First-principles data

Pt₂Ni₂Cu₂Al₉ (P3̄m1), substitutional Ga impurity at the Al site (Ga_Al) (next to 6 Ni), 1/27 substitution / r2SCAN meta-GGA / substitutional energy 0.4 eV
Bi2SbTe (R-3m), (11-20) surface, 11.5 Å film / MGGAC / WF 4.3 eV
Ca₂ScPd₃, (101) slab, roughly 10 angstroms thick, using the ordered phase's crystallographic axes, outermost calcium atoms replaced by lanthanum / DFT (PBEsol) / ⟨d_NN⟩ 2.760 angstrom / out-of-plane distance between the outermost atoms 8.566 angstrom / distance from a substituted site to the nearest host atom in the film 2.778 angstrom
La₂RhPtP₂ (P6̄m2), (112̄0)-oriented surface, d_slab = 6.2 Å / r2SCAN meta-GGA / WF 3.5 eV
NiCu₂Al (R3m), (112̄0)-oriented surface, d_slab = 3.9 Å / DFT-LDA / WF 4.5 eV
BaIrIn₂ (Cmcm), (110)-oriented surface, d_slab = 4.1 Å / HSEsol+SOC (remark: doubtful: it includes the strain energy of another functional's geometry) / surface formation energy 0.9 J/m²
BaMgBiF (P4/nmm), (100)-oriented surface, d_slab = 11.6 Å / r2SCAN+D3(BJ)-ATM / IP 3.4 eV
Zr₂TiNbN₄ (P4mm), (110)-oriented surface, d_slab = 8.9 Å / r2SCAN meta-GGA / ⟨d_NN⟩ 2.133 angstrom / film thickness (nucleus to nucleus) 7.115 angstrom / shortest interatomic distance d_min 2.013 angstrom
ZrTiNb₂N₄ (P3m1), (112̄0)-oriented surface, d_slab = 6.0 Å / HSE06 hybrid DFT (remark: doubtful: it includes the strain energy of another functional's geometry) / surface formation energy 2.6 J/m²
TaMn₂Fe₂Cd (C2) / MACE-MPA-0 (machine-learned potential) / average volume per atom 14 A^3/atom
FeCo3Ni4 (R3m) / MEAM (force field) / lowest zone-centre optic mode frequency (negative when imaginary) 56.65 1/cm
SrAg2S2 (P-3m1), (0001) surface, 20.7 Å film / DFT (PBEsol) / surface formation energy 0.4 J/m²
Mg₄Au₂Sn (R3̄m), neutral Mg on the Au site (Mg_Au), 28-atom supercell / DFT (PBEsol) / average DOS within approximately ±0.4 eV of the Fermi level 0.336 states/eV per atom
Ba₂ZrFeO₆ (I4/mmm), neutral interstitial N atom (Nᵢ), 30-atom host supercell, chemical potentials taken from the elemental phases / GAM (remark: doubtful: it includes the strain energy of another functional's geometry) / E_f 3.6 eV
Rh2Ni5Al7 (P2/m), neutral Ni-on-Al antisite (site 4 of 4), 28-atom cell / r2SCAN meta-GGA / average DOS within approximately ±0.4 eV of the Fermi level 0.492 states/eV per atom
Au₄In₃SbO₈ (R3̄m) / r2SCAN meta-GGA / crystallographic density D_x 9.346 g/cc / ⟨d_NN⟩ 2.092 angstrom / lattice constant a 6.766 angstrom / c 18.58 angstrom / average distance d_avg from In to the 6 nearest atoms 2.201 angstrom / average distance d_avg from Sb to the 6 nearest atoms 2.259 angstrom
SrPd2Zn (C2/m), neutral Pd-on-Sr antisite (20-fold site), 36-atom cell, from the pure elements / HSE06 hybrid DFT (remark: doubtful: it includes the strain energy of another functional's geometry) / E_f 0.9 eV
CaCu₂Zn₃ (P6/mmm), neutral vacancy on the Ca sublattice (V_Ca), 36-atom host supercell, chemical potentials taken from the elemental phases / r2SCAN meta-GGA / E_f 2.8 eV
CaTi₂In₄ (I4/mmm) / SCAN+rVV10 / average DOS within approximately ±0.4 eV of the Fermi level 0.764 states/eV per atom
SrAu3Si2 (P-1), Sn substituting for Si (6-fold site), 1 in 8 / BLYP (remark: doubtful: it includes the strain energy of another functional's geometry) / substitutional energy -0.1 eV
AuSn3Sb (P21/c), (010) surface, 8.9 Å film / DFT (PBEsol) / WF 4.1 eV
Y4BiTe3 (Cmmm), neutral Te-on-Bi antisite, 32-atom cell, from the pure elements / DFT (PBEsol) / E_f -0.7 eV
Mg₈NiPd₅Cu₂ (P2/m) / HSE06 hybrid DFT (remark: doubtful: it includes the strain energy of another functional's geometry) / ΔH_f -0.6 eV per atom
Mg₆SSe₅ (P31m) / SevenNet-0 (machine-learned potential) / B_0 47 GPa
WCo4NiSi9 (R3m), neutral Si vacancy (site 5 of 9), 45-atom cell / r2SCAN meta-GGA (remark: doubtful: the result may have an error that comes from the set-up or the analysis) / average outward breathing displacement of the defect's nearest neighbours -0.023 angstrom
CuIn₂AsS₂ (I4̄m2), (100)-oriented surface, d_slab = 10.2 Å / DFT (PBEsol) / WF 4.5 eV
SrTa3O6 (R3m), neutral Sr vacancy, 50-atom cell, from the pure elements / vdW-DF-C09 (remark: doubtful: it includes the strain energy of another functional's geometry) / E_f -1.8 eV
famatinite (Cu₃SbS₄) / r2SCAN meta-GGA / average DOS within approximately ±0.4 eV of the Fermi level 0.242 states/eV per atom
TaIr₅ (Cmmm) / MACE-MPA-0 (machine-learned potential) / average volume per atom 15 A^3/atom
Pb3SSe2 (C2/c), neutral Se-on-Pb antisite (site 2 of 2), 36-atom cell, from the pure elements / SevenNet-0 (machine-learned potential) / E_f 1.7 eV
Cu2CdSnTe4 (I-42m), Na substituting for Cu, 1 in 8 / r2SCAN meta-GGA (remark: doubtful: the k-mesh, or the interpolation on it, may be too coarse) / lattice constant a 6.338 angstrom / c 12.39 angstrom
Rh₂Ni₂AsP (P4mm) / TM / average DOS within approximately ±0.4 eV of the Fermi level 0.221 states/eV per atom